First-principles data

1. InKMo$_{2}$O$_{8}$ in P-3m1: PET-MAD-S 1.6 (machine-learned potential) (remark: without LO-TO splitting) top zone-centre optical mode 965 cm-1